Ag2HgSiSTe3 (space group Cm, monoclinic) / rev-vdW-DF2 (remark: without LO-TO splitting) / ω_max(Γ): 491 cm⁻¹